DFT results

crystal & symmetry & system & theory & remark & result \\
\hline
Ni$_{4}$Ti & I4/m, No. 87 & (1 1 0) surface, 7.9 Å thick & HSE12s & - & average DOS within approximately ±0.2 eV of the Fermi level 0.457 states/eV per atom \\
BS$_{5}$Y$_{6}$ & C2/m, No. 12 & - & DFT (PBEsol) & - & formation energy per atom -1.91 eV atom⁻¹ \\
C$_{2}$Ge$_{3}$Si$_{4}$Sn & Imm2, No. 44 & - & DFT (PBEsol) & - & lowest Γ-point phonon frequency excluding acoustic modes (imaginary reported as negative) 44.69 cm^-1 \\
Pt$_{2}$ScZn & P4/mmm, No. 123 & (1 1 0) surface, 4.7 Å thick & DFT (r2SCAN) & - & average DOS within approximately ±0.2 eV of the Fermi level 0.384 states/eV per atom \\
Sr2Ag2In & C2/c & (100) surface, 5.1 Å film & DFT (PBEsol) & - & average DOS within approximately ±0.2 eV of the Fermi level 0.718 states/eV per atom \\
La$_{2}$Rh$_{2}$Zn & C2/c, No. 15 & - & r2SCAN+D3(BJ) & - & formation energy per atom -0.71 eV atom⁻¹ \\
L12 Pd$_{3}$Pu & - & (1 1 1) surface, 4.7 Å thick & DFT (r2SCAN) & - & surface formation energy 1.58 J m⁻² \\
HfNb$_{3}$O$_{6}$ & R$\bar{3}$, No. 148 & selenium-on-oxygen substitution ($\mathrm{Se_{O}}$) (3-fold site), 1 in every 24 substituted & SevenNet-0+D3(BJ) (machine-learned potential) & - & substitution energy E$_{sub}$ 4.08 eV \\
CdCs$_{2}$Pb & Cmcm, No. 63 & - & PBEsol+D3(BJ) & doubtful: it includes the strain energy of another functional's geometry & formation energy per atom -0.13 eV atom⁻¹ \\
La3AgO6 & P2/m & - & hybrid DFT (HSE06) & - & lowest photon energy hν with α ≥ 10 μm⁻¹ 3.127 eV; reflectivity at 589 nm 16.42 %; refractive index at 589 nm 2.362; optical constant k at λ = 589 nm 0.000; refractive index at 193 nm 2.310; optical constant k at λ = 193 nm 0.332 \\
Ag$_{3}$AlCo$_{2}$Cu$_{2}$ & P4mm, No. 99 & - & DFT-LDA & - & average DOS within approximately ±0.4 eV of the Fermi level 0.795 states/eV per atom; largest local spin magnetic moment μ$_{spin}$ 1.578 Bohr magnetons \\
Ir$_{3}$Rh & P4/mmm, No. 123 & nickel-on-iridium substitution ($\mathrm{Ni_{Ir}}$) (next to 12 Ir), 1 in every 24 substituted & DFT (r2SCAN) & - & lattice parameter a 2.703 Å; length of lattice vector c 7.653 Å; mean dopant-site bond length (CN = 12) 2.686 Å; per-atom volume change ΔV/V$_{0}$ -0.707 % \\
PdRuV$_{6}$ & Pm$\bar{3}$, No. 200 & neutral vanadium antisite on the ruthenium site, 32 atoms per supercell, pure elements as reference & DFT-LDA & doubtful: it includes the strain energy of another functional's geometry & formation enthalpy 0.97 eV \\
B$_{4}$HfTa & P6/mmm, No. 191 & (11$\bar{2}$0) surface, 7.8 Å thick & rMS-RPBEl & doubtful: it includes the strain energy of another functional's geometry & surface formation energy 2.83 J m⁻² \\
Fe$_{2}$Pb$_{3}$Sn & Fmm2, No. 42 & - & DFT (r2SCAN) & - & formation energy per atom 0.25 eV atom⁻¹ \\
Co$_{2}$Ni$_{3}$Pt$_{2}$ & C2/m, No. 12 & neutral oxygen interstitial ($\mathrm{O_{i}}$), 28-atom supercell & hybrid DFT (HSE06) & - & total spin moment per cell 31.19 Bohr magnetons; largest local spin magnetic moment μ$_{spin}$ 2.319 Bohr magnetons \\
Al$_{5}$Co$_{2}$PtRu$_{2}$ & P4mm, No. 99 & - & r2SCAN+rVV10 & - & average DOS within approximately ±0.4 eV of the Fermi level 0.411 states/eV per atom; spin polarization around the Fermi energy 2.63 %; largest local spin magnetic moment μ$_{spin}$ 0.644 Bohr magnetons \\
AlCu$_{2}$FeO$_{4}$ & P$\bar{3}$m1, No. 164 & (10$\bar{1}$0) surface, 7.3 Å thick & DFT (r2SCAN) & - & largest local spin magnetic moment μ$_{spin}$ 3.978 Bohr magnetons \\
HgMg$_{2}$Te$_{6}$Zn$_{3}$ & P3m1, No. 156 & chlorine-on-tellurium substitution ($\mathrm{Cl_{Te}}$) (site 1 of 6), 1 in every 18 substituted & hybrid DFT (HSE06) & - & calculated widest DOS gap near the Fermi level E$_{F}$ 1.016 eV; calculated energy gap between occupied and unoccupied states 0.000 eV \\
CrRh4 & I4/m & - & DFT (PBEsol) & - & atomic volume 13.2 Å³/atom \\
Cl$_{2}$Cs$_{2}$F$_{2}$Pb & I4/mmm, No. 139 & (1 0 0) surface, 9.7 Å thick & MS-B86bl & - & electron affinity (EA) 1.11 eV \\
Ge$_{3}$Sc$_{10}$Te$_{3}$ & P$\bar{6}$2m, No. 189 & bismuth-on-scandium substitution ($\mathrm{Bi_{Sc}}$) (next to 3 Ge, 10 Sc and 2 Te), 1 in every 20 substituted & DFT (r2SCAN) & - & lattice parameter a 8.281 Å; length of lattice vector c 5.847 Å; mean dopant-site bond length (CN = 15) 3.502 Å; per-atom volume change ΔV/V$_{0}$ 1.974 % \\
As$_{6}$BGaIn$_{4}$ & P1, No. 1 & germanium-on-boron substitution ($\mathrm{Ge_{B}}$), 1 in every 4 substituted & DFT (r2SCAN) & doubtful & substitution energy E$_{sub}$ -1.62 eV \\
AgFePd$_{3}$ & C2/m, No. 12 & - & PET-OMat-S (machine-learned potential) & doubtful: the cells may differ in a second way, such as a distortion that only some of them made, so their differences needn't come from the stated change & atomic volume 15.3 Å³/atom \\